First-principles data

crystal	space group	system	functional	remark	result	expt.
RhCoCuNi	Pmm2	Pmm2 atomic arrangement with 50% mixed pairs	DFT (PBE)	-	average volume per atom 12.2 Å³/atom	-
In3B5N8	P3m1	-	PBE+D3(BJ)	-	DOS near EF (about ±0.4 eV) 0.259 states/eV per atom	-
CoNi2Sn6	I4/mmm	-	DFT (PBEsol)	-	DOS near EF (about ±0.2 eV) 0.429 states/eV per atom	-
rock-salt SrSe	Fm-3m	at 4 GPa	HSE06@PBE	-	calculated energy band gap 2.98 eV	SrSe (NaCl structure, Fm-3m) at ambient pressure: band gap = 3.81 eV (2 K, indirect, X-Gamma)
Fe3CoPdAu	Amm2	-	EAM (force field)	-	lowest zone-center optical phonon frequency (negative if imaginary) 104.5 cm⁻¹	-
BiAlO3	R3m	at 2.5 GPa	DFT (PBEsol)	-	calculated Eg (direct) 2.792 eV	-
NaVOH3	P-1	-	DFT (PBE)	not the ground state; doubtful	highest spin moment of any atom 0.726 μ_B	-
InAl3P2As2	R3m	at 4 GPa	PBE+D3	-	calculated Eg (direct) 1.965 eV	-